| Crystal | Case | Theory | Remark | Harmonic wavenumber [cm-1] | Harmonic wavenumber with D in place of H [cm-1] |
|---|---|---|---|---|---|
| amorphous SiO2 with 4.1 OH per nm² | band of the Si-O stretch of OH bonded to Si (mixed with the Si-O stretch of O bonded to Ru and Si; the higher in wavenumber of 2 such; one mode per cell) at the reacting site after the step O-H* + O-Ru(EtCp)* → (O)2Ru* + EtCpH (earlier: Ru(EtCp)(dmpd) binds at O-H and loses dmpd as Hdmpd; dmpd = 2,4-dimethylpentadienyl), 1.5 nm² cell | r2SCAN+rVV10 | such values missed their lab check in r2SCAN+rVV10; one small patch, and a learned potential made the glass; the product may have lower forms | 991 | 971 |